1. Ga-Zn-O in the amorphous phase (Ga:Zn at. ratio 1:1), Zn atom (bonded to 4 O at 1.85 to 2.10 Å), quenched, defect-free, sample ID 3: HSE06 on r2SCAN geometries (remark: such values missed their lab check; a learned potential made the glass) quadrupole coupling C_Q of ⁶⁷Zn 29.1 MHz
2. amorphous Ga-Zn oxide (Ga:Zn = 1:2), Zn atom (bonded to 4 O; 2.83 Å from the defect) at interstitial H (charge -1; as H on metal; nearest metals Ga at 1.6 Å, Zn at 1.7 Å, Zn at 2.8 Å, Ga at 3.1 Å and Zn at 3.4 Å): HSE06 on r2SCAN geometries (remark: such values missed their lab check; a learned potential made the glass; usually not the lowest form at this charge; includes a lasting rearrangement of the glass) quadrupole coupling C_Q of ⁶⁷Zn -30.5 MHz
3. In-Zn-O in the amorphous phase (In:Zn at. ratio 1:2), Zn atom (bonded to 4 O; 3.82 Å from the defect) at an O vacancy (charge +2; the missing O was bonded to 2 In and 1 Zn; nearest metals In at 2.1 Å, Zn at 2.2 Å, In at 2.3 Å, Zn at 2.6 Å and Zn at 3.2 Å): DFT-r2SCAN (remark: such values missed their lab check; a learned potential made the glass) quadrupole coupling C_Q of ⁶⁷Zn 15.5 MHz, field-gradient asymmetry η 0.81
4. amorphous Ga-Zn oxide (Ga:Zn = 1:5), Zn atom (bonded to 4 O; 3.10 Å from the defect) at an O vacancy holding two H (charge +2; as one H on metal and a hydroxyl; the missing O was bonded to 1 Ga and 3 Zn; nearest metals Ga at 1.8 Å, Zn at 1.9 Å, Zn at 2.5 Å, Ga at 3.2 Å and Zn at 3.2 Å): DFT-r2SCAN (remark: such values missed their lab check; a learned potential made the glass) quadrupole coupling C_Q of ⁶⁷Zn 34.8 MHz, field-gradient asymmetry η 0.33
5. amorphous In-Ga-Zn oxide (In:Ga:Zn = 1:3:6), Zn atom (with a share of the trapped electrons; neighbours O at 1.94, 2.00 and 2.03 Å; nearest metal Zn at 2.45 Å; 1.77 Å from the defect) at an O vacancy (charge 0; the missing O was bonded to 4 Zn; nearest metals Zn at 1.6 Å, Zn at 1.8 Å, Zn at 1.8 Å, Zn at 2.9 Å and Zn at 3.1 Å): HSE06 on r2SCAN geometries (remark: such values missed their lab check; a learned potential made the glass) quadrupole coupling C_Q of ⁶⁷Zn 19.7 MHz, field-gradient asymmetry η 0.19
6. amorphous In-Zn oxide (In:Zn = 1:5), Zn atom (bonded to 4 O; 1.86 Å from the defect) at an O vacancy (charge +2; the missing O was bonded to 4 Zn; nearest metals Zn at 1.9 Å, Zn at 2.0 Å, Zn at 2.1 Å, Zn at 2.9 Å and Zn at 3.3 Å): HSE06 on r2SCAN geometries (remark: such values missed their lab check; a learned potential made the glass) quadrupole coupling C_Q of ⁶⁷Zn 15.0 MHz